First-principles data

When Cs2CrF5 (P4/mmm, tetragonal) is calculated with HSE06 with independent particles, at long wavelengths, the HSE06 independent-particle birefringence in the long-wavelength limit is 0.012 and the long-wavelength refractive index (HSE06-IPA) is 1.47.
When the (131) surface of Sc5Se6 (C2/m) is calculated with r2SCAN+rVV10, the γ_surf is 0.66 J/m².
When Sb4AsTe7 (P-3m1, trigonal) is calculated with optB86b-vdW, the net magnetic moment μ is 0.00 μ_B/atom.
We ran r2SCAN+rVV10 on MgInAlS4 (I-4) and found that its E_f is -1.20 eV/atom.
When LaEuAlO4 (I4mm, tetragonal) is calculated with r²SCAN, the E_f is -3.44 eV/atom.
When AgReF6 (R-3, rhombohedral) is calculated with r²SCAN (remark: the magnetic order is undecided), the net magnetic moment μ is 0.25 μ_B/atom.
When a beta-K2SO4-type dibarium silicate(001) slab is calculated with r²SCAN, the VBM depth below vacuum is 3.93 eV.
We ran r²SCAN on ThMnCo4 (Cmmm, orthorhombic) and found that its net magnetic moment μ is 1.53 μ_B/atom.
We ran r2SCAN+D4, with independent particles on Sb4Te2S (R-3m) and found that its film extinction coefficient at 248 nm is 2.43 and its optical constant n of the film at a wavelength of 248 nm is 0.93.
When ordered Mg0.5Hg0.5Se (I-42d, tetragonal) is calculated with r²SCAN, the rigidity modulus is 15 GPa and the Young modulus is 42 GPa.
We ran r²SCAN on YAgPb (P-62m, hexagonal) and found that its rigidity modulus is 36 GPa and its Young modulus is 92 GPa.
As measured, Gd2SiO5 (P21/c) has a band gap of 5.95 eV (monoclinic, single crystal). We ran HSE on monoclinic gadolinium orthosilicate and found that its computed Eg^dir is 6.60 eV.
We ran r²SCAN on an ordered Hf0.5Zr0.5(10-12) slab (P-6m2, hexagonal) and found that its γ_surf is 1.95 J/m².
When Sr4MoO6 (R-3c, rhombohedral) is calculated with r²SCAN, the D_calc is 5.42 g/cm^3, the E_hull (compound itself excluded from the hull) is 49 meV atom⁻¹ and the cohesion energy is 5.49 eV/atom.
We ran r2SCAN+rVV10 on zirconium nitride fluoride (P21/c, monoclinic) and found that its rigidity modulus is 69 GPa and its Young modulus is 181 GPa.
We ran HSE06, on the structure from r2SCAN+U, of the electrons alone, at long wavelengths on MnNb2O6 (Pbcn) and found that its birefringence magnitude is 0.109 and its refraction index is 2.198.
We ran r²SCAN on BaSn2S5 (Pccn, orthorhombic) and found that its rigidity modulus is 19 GPa and its Young modulus is 47 GPa.
When an Y5Al2Te2(100) slab (Cmce, orthorhombic) is calculated with r²SCAN, the γ_surf is 0.45 J/m².
When AgCuAl2Te4 (I-4, tetragonal) is calculated with r²SCAN, the highest zone-centre vibrational wavenumber excluding the longitudinal-optical (LO) shift is 320 cm^-1, the frequency of the most intense Raman mode in the 120–400 cm⁻¹ range is 131 cm^-1, the scattering efficiency S of the strongest band at Raman shifts from 120 to 400 cm⁻¹ is 3662.1 10⁻⁹ per cm and steradian, the Raman area ratio A_peak/A_total (strongest peak within 120–400 cm⁻¹ over full spectrum) is 62 % and the Raman efficiency summed over all non-longitudinal modes between 120 and 400 cm⁻¹ is 5417.1 10⁻⁹ per cm and steradian.
We ran r2SCAN+rVV10 on an As2TeSe2(40-1) slab (C2/m, monoclinic) and found that its γ_surf is 0.28 J/m².
We ran HSEsol on Cd3ZnS4 (P-43m) (remark: without LO-TO splitting) and found that its highest phonon wavenumber at q = 0 (without LO–TO splitting) is 307 cm^-1.
We ran r2SCAN+rVV10 on B1 tin monocarbide and found that its V/N is 13.3 Å³ per atom.
When MgZnNiTi3O9 (P3, trigonal) is calculated with r2SCAN+U, the bulk modulus B is 191 GPa.
When the (100) surface of chalcopyrite CdSnP2 (I-42d) is calculated with r2SCAN+rVV10, the γ_surf is 0.85 J/m².
We ran r²SCAN on a Pd5Ge(011) slab (C2/m, monoclinic) and found that its γ_surf is 1.51 J/m².
When a Zr2NiAs(10-1) slab (P21/m, monoclinic) (non-spin-polarized) is calculated with r2SCAN+rVV10, the γ_surf is 1.84 J/m².
We ran r²SCAN on Pr2SiO4(CN2) (P-1, triclinic) (remark: 4f moments left out) and found that its net magnetic moment μ is 0.00 μ_B/atom.
We ran r²SCAN on Mg3WN4 (Pmn21, orthorhombic) and found that its r2SCAN phonon thermal conductivity in the a direction at 300 K from Boltzmann transport theory is 38.73 W/m-K, its r2SCAN lattice thermal conductivity κL in the b direction at 300 K from the phonon Boltzmann equation is 31.68 W/m-K, its r2SCAN BTE lattice thermal conductivity along c at 300 K is 41.81 W/m-K, its phonon mean free path at 50% cumulative lattice thermal conductivity at 300 K (BTE, r2SCAN) is 207.2 nm, its isotropic average of the lattice thermal conductivity tensor at 300 K without isotopic disorder (phonon Boltzmann equation, r2SCAN meta-GGA) is 38.80 W/m-K and its four-phonon scattering rate of heat-carrying phonons normalized to their total rate at 300 K (Boltzmann equation, r2SCAN functional) is 2.2 %.
When Y4ZrN5 (I4/m, tetragonal) is calculated with r²SCAN, the spectral width of the transparent region above the lowest plasmon frequency is 0.82 eV, the width of the spectral range with hyperbolic behavior is 0.00 eV, the C* is 20, the lightness in CIE L*a*b* colour space is 46, the a* is -7 and the colour coordinate b* is -19.
Experiment gives CdS (F-43m) a band gap of 2.4 eV (zincblende, 300 K, direct), a band gap of 2.5 eV (β, zincblende) and a density of 4.82 g/cm³ (cubic). We ran HSE on cubic cadmium(II) sulfide (F-43m, cubic) and found that its computed Eg^dir is 2.10 eV, its computed band gap with SOC is 2.07 eV, its D_calc is 4.70 g/cm^3 and its E_hull (compound itself excluded from the hull) is -429 meV atom⁻¹.
When WO2F (C2/c, monoclinic) (temperature: 300, grain: 50, mass of: F, mass: 1.0) is calculated with Boltzmann equation in r2SCAN+U, with F's mass set to 1, the average frequency-normalised phonon broadening at 300 K from Boltzmann transport in r2SCAN+U with a modified mass for one element is 1.83 %, the κC/(κP + κC) at T = 300 K (phonon BTE, r2SCAN+U, mass substitution on one element) is 2.01 %, the relative contribution of four-phonon processes to the scattering of heat-carrying modes at 300 K, from the r²SCAN+U Boltzmann transport equation with the atomic mass of one element modified is 10.2 % and the phonon MFP at 50% κL accumulation at 300 K from the r2SCAN+U BTE with the atomic mass of one element modified is 24.3 nm.
When RbAgNb4P2S20 (P1, triclinic) (start: r²SCAN) is calculated with GW (G0W0 from r2SCAN), the computed band gap is 2.69 eV.